First-principles data

## ZrCp(NMe2)3 adsorbed on α-cristobalite SiO2(101) with 4.9 Si-CH3 per nm², adsorbed as the whole molecule, 0.61 per square nanometre
RPBE-D3//r²SCAN+rVV10 results
remark: not checked against measurements
binding energy to the surface (negative if bound): -0.63 eV